Calculated properties

* Ag diffusion along the Σ5 (210)[001] symmetric tilt grain boundary in fcc Rh: r²SCAN (remark: this method missed its lab check) segregation energy, E_seg, with respect to the most stable bulk site in Rh (negative for attraction) -0.81 eV